Computed values

formula; space group; method; result; experimental value
KLa2CuS6; C2/c; r²SCAN; "crystal density 3.81 g cm⁻³; energy relative to competing phases -4 meV atom⁻¹; atomisation energy per atom 4.63 eV/atom"; -
RbSn2IrS6; C2/m; GGA-PBE; "crystal density 4.04 g cm⁻³; energy relative to competing phases -106 meV atom⁻¹; atomisation energy per atom 3.96 eV/atom"; -
strontium zirconium tin sulfide SrZr2SnS6; P21/m, monoclinic; r²SCAN; "crystal density 4.03 g cm⁻³; energy relative to competing phases 29 meV atom⁻¹; atomisation energy per atom 5.08 eV/atom"; -
barium gold fluoride BaAuF7; P-1, triclinic; r²SCAN; "crystal density 5.89 g cm⁻³; energy relative to competing phases -49 meV atom⁻¹; atomisation energy per atom 3.46 eV/atom"; -
Ba2FeRuO6; Fm-3m; r²SCAN+U; crystal density 6.78 g cm⁻³; -
La2(CN2)NCl; Cmmm, orthorhombic; GGA-PBE; "crystal density 4.72 g cm⁻³; energy relative to competing phases -87 meV atom⁻¹; atomisation energy per atom 6.17 eV/atom"; -
Lu2TaN3I2; R3m, rhombohedral; r²SCAN+rVV10; "crystal density 8.77 g cm⁻³; energy relative to competing phases 77 meV atom⁻¹; atomisation energy per atom 5.96 eV/atom; total DOS at the Fermi energy 0.20 per eV per atom"; -
barium beryllium phosphide Ba2BeP2; Pmmn, orthorhombic; r²SCAN+rVV10; "crystal density 4.27 g cm⁻³; energy relative to competing phases 46 meV atom⁻¹; atomisation energy per atom 4.12 eV/atom; total DOS at the Fermi energy 0.04 per eV per atom"; -
intermetallic Ta2Mn3Fe; P63/mmc, hexagonal; r²SCAN; "crystal density 11.87 g cm⁻³; energy relative to competing phases 13 meV atom⁻¹; atomisation energy per atom 5.13 eV/atom; total DOS at the Fermi energy 0.72 per eV per atom"; -
Ca2FeO3Cl; P4/nmm, tetragonal; GGA-PBE; "crystal density 3.46 g cm⁻³; energy relative to competing phases 10 meV atom⁻¹; atomisation energy per atom 5.06 eV/atom"; -
Hg3Ga2S2Cl8; P-3m1, trigonal; GGA-PBE; "crystal density 3.57 g cm⁻³; energy relative to competing phases -33 meV atom⁻¹; atomisation energy per atom 2.41 eV/atom"; -
cesium manganese vanadium selenide CsMnVSe4; I-4, tetragonal; r²SCAN; "crystal density 4.15 g cm⁻³; atomisation energy per atom 3.69 eV/atom"; -
cobalt manganese iron fluoride CoMnFeF6; Cm, monoclinic; r²SCAN+U; crystal density 4.18 g cm⁻³; -
zirconium phosphide Zr2P; I4/mcm, tetragonal; r²SCAN; "crystal density 6.38 g cm⁻³; atomisation energy per atom 6.06 eV/atom; total DOS at the Fermi energy 0.504 per eV per atom"; -
rock-salt tin(II) sulfide; -; GGA-PBE; "crystal density 5.01 g cm⁻³; energy relative to competing phases 44 meV atom⁻¹; atomisation energy per atom 3.53 eV/atom; total DOS at the Fermi energy 0.01 per eV per atom"; "SnS (Pnma): cohesive energy 682 kJ/mol, or 3.53 eV per atom (heats of formation); SnS (orthorhombic, Pnma): density 5.22 g/cm³ (298 K)"
yttrium hexaboride; Pm-3m, cubic; r²SCAN; "crystal density 3.73 g cm⁻³; energy relative to competing phases 13 meV atom⁻¹; atomisation energy per atom 6.36 eV/atom; total DOS at the Fermi energy 0.11 per eV per atom"; density 3.67 g/cm³ (CaB6 type)